Simulation summary

Compound  Symmetry  Case  Functional  Result
Mg3MoO6  R3  -  derived from AMSET without the carriers' screening of phonons (r2SCAN's bands fitted to HSE06's, with spin-orbit coupling), and from the phonons' Boltzmann equation (r2SCAN)  peak figure of merit with electrons at 900 K for the lattice scaled from 300 K 0.080
Mg3Pd6Sn  P4/mmm  -  PBEsol  bulk modulus 130 GPa
Ac4GeS3  I4/mmm  -  r2SCAN, from the optical spectrum  plasma energy of the free electrons 3.93 eV
cubic perovskite BaNbO3  Pm-3m  -  r2SCAN  contrast of the reflectance between polarisations at 633 nm 0 points; mean ε2 of the transitions between bands from 800 to 2500 nm 0.2; mean absorption of a small sphere in water from 700 to 1350 nm 52.4 μm² per μm³; mean absorption of a small sphere in water from 400 to 700 nm 7.8 μm² per μm³
B6As  R-3m  -  r2SCAN  volume 9.2 Å³/atom
YAgP2S6  P-31c  -  MPB, on r2SCAN with the gap of HSE06  shortest wavelength at which a waveguide's dispersion is anomalous 670 nm
RbTlZnSiTe4  I222  (010)-oriented surface  r2SCAN  surface energy 0.18 J/m2
DyTm3Hg4  Im-3m  -  Meep, on r2SCAN  contrast of the mask's dense lines 93.7 %; mask's difference in best focus between two pitches 9.9 nm
CdZnHf2N4  R3m  -  HSE06  theoretical least direct gap 2.83 eV
Ca2Cu9Zn8  R-3m  spin-orbit: if heavy  r2SCAN  resistivity at 300 K of a square wire 8 nm wide in r2SCAN, with any correction for spin-orbit coupling 30.9 μΩ cm
Ca3LaIr  P4/mmm  -  PBEsol  volume 35.3 Å³/atom
KGaTe2  I4/mcm  -  r2SCAN+rVV10  volume 31.5 Å³/atom